Compound  Space group  Theory  Remark  Formation energy per atom [eV atom⁻¹]
tetragonal Fe8Al  I4/mmm  PET-OMat-S (machine-learned potential)  -  -0.09
monoclinic Cd2HgSe2Te  Cm  revTPSS  doubtful: it includes the strain energy of another functional's geometry  -0.36
hexagonal Fe3GaSn2  P6/mmm  MACE-MPA-0 (machine-learned potential)  -  -0.04
tetragonal VZnSe2  P-4m2  rVV10  -  -0.28